Within DFT-LDA, tetragonal calcium thioaluminate [I422] (+0.8% strain applied along the [100] axis) is found to have a conduction-band effective mass of 0.48 m0.